First-principles data

Task: estimate the r2SCAN result for a (010)-oriented surface of TlFeBr3 (space group Pnma, no. 62) (slab thickness = 5.7 Å).
Answer: largest single-site spin moment (m_max) 3.617 μ_B

Task: estimate the r2SCAN result for Cs2TlTiCl6 (space group Fm-3m, no. 225).
Answer: largest single-site spin moment (m_max) 0.871 μ_B

Q: What does HSE06 give for a (11-20)-oriented surface of MnSe (space group P6_3/mmc, no. 194) (slab thickness = 5.6 Å) (remark: not the ground state)?
A: The largest single-site spin moment (m_max) is 4.391 μ_B.

Q: What does r2SCAN give for substitutional Cr on the Ge site in Ga2Ge2O7 (space group P2_1/c, no. 14) (1 out of 8) (remark: doubtful: two programs disagree under PBEsol)?
A: The largest single-site spin moment (m_max) is 1.566 μ_B.

Q: What does LDA+U give for a two-dimensional crystal of Li2UBr6 (space group P-31c, no. 163) (2 ML) (remark: not the ground state)?
A: The largest single-site spin moment (m_max) is 1.937 μ_B.

Q: What does rMS-RPBEl give for Zn substituting for In in In2CuMnS4 (space group I-42m) (1 in 8)?
A: The largest single-site spin moment (m_max) is 4.280 μ_B.

Q: What does HLE16 give for orthorhombic perovskite SmScO3?
A: The largest single-site spin moment (m_max) is 5.571 μ_B.

Task: estimate the N12 result for Mn2CoAl (space group F-43m, no. 216) (remark: doubtful).
Answer: largest single-site spin moment (m_max) 2.122 μ_B